Computed values

1. bare TiO$_2$(110) in the rutile structure, ordered monolayer of the carboxylic acid C12H25NO2 (R-COOH → RCOO* + H*, R = 11-aminoundecyl, H* on a surface anion), areal density 5.23 nm⁻², 2-molecule supercell: rev-vdW-DF2 (remark: sensitive to the slab's thickness; not every molecule is bonded to the surface; protons moved, so the layer isn't quite the equation's product) number of gauche defects in the tails 0 per cell, number of adsorbate–surface bonds averaged over the molecules 1 per molecule, mean bonding distance between oxygen in the molecule and titanium in the surface 2.06 angstrom
2. IGZO [P2/m], tin incorporated on the gallium sublattice next to a zinc antisite on the gallium site, cation-ordered structure, total magnetic moment 1 μB for q = +1 and 0 μB for q = 0: HSE06 hybrid DFT (remark: such values missed their lab check) effective harmonic phonon energy of the q = +1 potential energy curve in the +1/0 configuration coordinate diagram 23 meV, relaxation energy in charge state 0, from the equilibrium geometry of charge state +1 1.12 eV, Huang–Rhys factor S for relaxation in charge state 0 from the geometry of charge state +1 33, effective harmonic phonon energy of the q = 0 potential energy curve in the +1/0 configuration coordinate diagram 30 meV, PL band width W(0 K) for electron capture by the +1 state 0.50 eV